DFT results

Calculations on CrLu$_8$Ge$_3$O$_{20}$ (P1, triclinic) with r²SCAN yield an E$_{form}$ of -3.1 eV atom⁻¹.
With r²SCAN, we obtain for Pd$_{23}$RhSb$_{12}$Te$_{12}$ (R3, rhombohedral) a magnetization M of 0.0 μB/atom.
Calculations on Ga$_4$PdMg$_3$Ag$_8$F$_{28}$ (P1, triclinic) with r²SCAN yield a density of 5.34 g/cm3, a decomposition energy ΔE$_d$ (compound minus competing phases) of 7 meV per atom and an E$_{coh}$ per atom of 3.93 eV atom⁻¹.
Calculations on ZnLi$_2$GeO$_4$ (Pc, monoclinic) with r²SCAN+rVV10 yield an average volume per atom of 11 Å3/atom.
With r²SCAN, we obtain for ordered In$_{0.5}$Al$_{0.5}$N (Pmc2$_1$, orthorhombic) a density of 5.53 g/cm3 and an E$_{coh}$ per atom of 4.72 eV atom⁻¹.
Calculations on CaMn4Si2 (P42/mnm) with r²SCAN yield a site magnetic moment (max.) of 3.61 μB, a magnetic polarization J of 0.00 T, an absolute spin polarisation at the Fermi level of 0.00 % and an energy gain of the FM state over the most stable alternative spin configuration of -219 meV per magnetic atom.
Calculations on interstitial Li in Y3Si6N11 (P4bm) with r²SCAN, against HSE06's band edges yield a donor depth below E$_c$ of 0.51 eV and an energy separation between the deepest defect level and the nearest band edge of 0.51 eV.
Calculations on Gd3GaO (Pm-3m) with r²SCAN yield a crystal elongation from the Wulff construction of 1, a flatness of the Wulff construction of 1, a relative area of the most exposed facet family in the Wulff construction of 35 %, a surface energy weighted by Wulff facet area fractions of 1.057 J/m2, a formation energy ΔE$_f$ for a 5 nm crystallite of -1.303 eV atom⁻¹ and a particle sphericity from the Wulff construction of 0.96.